Calculated properties

a Ga vacancy near the interface of pseudomorphic Al0.25Ga0.75N on GaN(0001) (4.2 Å into the GaN from interface 2, the N face, (000-1), of GaN against Al0.25Ga0.75N, at a site bonded to 4 N) was studied in HSE06 (remark: one site in one model; this method missed its lab check), where its isotropic N-14 hyperfine coupling of the atom with the most spin (charge state -2) equals 38.3 MHz. Within HSE06, substitutional nitrogen (N_O) near the interface in an amorphous HfO$_2$-on-InGa$_3$Zn$_2$O$_8$ stack, both layers amorphous (1.5 Å into the amorphous InGa3Zn2O8 from interface 1, at a site bonded to 2 Ga + 1 Hf) (remark: one site in one model; its depth differs with its charge; this method missed its lab check) is found to have an isotropic N-14 hyperfine coupling of the atom with the most spin (charge state +4) of 20.7 MHz. an O vacancy with added N near the interface of orthorhombic HfO2(100) on amorphous SiO2 (0.3 Å into the orthorhombic HfO2 from interface 1) was studied in HSE06 (remark: one site in one model; the defect moves or rebonds away from this site; this method missed its lab check), where its isotropic N-14 hyperfine coupling of the atom with the most spin (charge state +4) equals 31.8 MHz. Within HSE06, an interfacial N dangling bond backed by two Si and one Ga, with F added, in Si$_3$N$_4$ on the polar faces of Al$_{0.25}$Ga$_{0.75}$N (1.3 Å into the amorphous Si3N4 from interface 1, the metal face, (0001), of Al0.25Ga0.75N against Si3N4) (remark: one site in one model; the passivant doesn't stay bonded at the defect; the defect moves or rebonds away from this site; this method missed its lab check) is found to have an isotropic N-14 hyperfine coupling of the atom with the most spin (charge state -1) of 18.3 MHz.